crystal  method  Δ_rH(298 K) [eV]
reaction Ir(C2H4)2Cp(g) + 25/4 O2(g) → Ir(s) + 2 C2H4(g) + 5 CO2(g) + 5/2 H2O(g)  CCSD(T) with measured sublimation enthalpies  -27.97